We ran PBEsol on HSE06 geometries on V_N–S_N in GaN (charge +1, spin 1/2, about C1 symmetry, nucleus: Ga with 3 N at 1.93 to 1.98 Å, 3.09 Å from the atom with the most spin) (remark: the isotropic part lacks core polarization) and found that its isotropic hf interaction constant a of ⁶⁹Ga is 728 MHz and its ⁶⁹Ga anisotropic hyperfine parameter b (A∥ = a + 2b) is 31.9 MHz.
When V_O–Ca_Ga in monoclinic Ga₂O₃ (charge +2, spin 1/2, on the Ga site with 4 O at a mean 1.84 Å and the O site with 3 Ga at a mean 1.91 Å, about C1 symmetry, nucleus: Ga with 4 O at 1.83 to 1.86 Å, 3.36 Å from the atom with the most spin) is calculated with DD-PBE0 on HSE06 geometries (remark: the isotropic part lacks core polarization), the isotropic hf interaction constant a of ⁶⁹Ga is -13.6 MHz and the ⁶⁹Ga anisotropic hyperfine parameter b (A∥ = a + 2b) is 0.50 MHz.
We ran hybrid DFT (HSE06) on Se_As–N_As in GaAs (charge 0, spin 1/2, about Cs symmetry, nucleus: Ga with 1 N at 2.04 Å, 2 As at 2.50 Å and 1 Se at 2.70 Å, with the most spin) (remark: this charge is never the stable one; the cell is far too small for this state; the isotropic part lacks core polarization) and found that its isotropic hf interaction constant a of ⁶⁹Ga is 1257 MHz and its ⁶⁹Ga anisotropic hyperfine parameter b (A∥ = a + 2b) is 1.49 MHz.